First-principles data

## CsTl2CdF5 (space group Immm)
r2SCAN shifted to the HSE06 gap results
threshold energy for direct absorption of 1 per micrometer: 4.92 eV
calculated onset energy in excess of the band gap E_g: 0.39 eV
threshold energy for direct absorption of 10 per micrometer: 5.08 eV
direct contribution to the absorption coefficient at 589 nm: 0.00 per μm
theoretical maximum power conversion efficiency of a 0.5 μm thick solar cell from direct absorption: 0.0 %

## BaGeWO6 (space group P-31c)
r²SCAN results
bulk-to-shear modulus ratio: 2.45
P-wave velocity V_P: 5.09 km s⁻¹
shear wave velocity: 2.62 km s⁻¹
mean acoustic wave velocity: 2.93 km s⁻¹
Debye temperature T_D: 357 K
κ_L,min: 0.96 W/(m·K)

## As4Se7Sn (space group P-3m1)
r2SCAN+rVV10 results
average Sn Bader charge: 0.92 e
average As Bader charge: 0.61 e
average Se Bader charge: -0.48 e

## As2Cs3CuNa2 (space group P6_3/mmc)
r2SCAN+rVV10 results
distance to the convex hull: 41 meV/atom
E_coh: 2.30 eV atom⁻¹
density: 4.02 g/cm3

## BrCrTe (space group P3m1)
r2SCAN+rVV10 results
principal EFG component V_zz at the Br site: -1.14 ×10²¹ V/m²
EFG asymmetry parameter η at the Br site: 0.00
magnitude of C_Q(Br): 8.49 MHz
Br NQR frequency ν_NQR (highest line): 4.25 MHz

## Sr6PoSe5 (space group C2/m)
r2SCAN+rVV10 results
calculated minimum vertical gap between the valence and conduction bands: 2.73 eV
calculated band gap with SOC: 1.96 eV

## AuCu2Rh (space group P4/mmm)
r²SCAN results
second-order elastic constant C11: 187 GPa
second-order elastic constant C12: 179 GPa
second-order elastic constant C13: 169 GPa
second-order elastic constant C33: 220 GPa
second-order elastic constant C44: 93.4 GPa
second-order elastic constant C66: 111 GPa

## NiRuY2 (space group Amm2)
r²SCAN results
ε_1 at 633 nm: 0.81
ε_2 at 633 nm: 23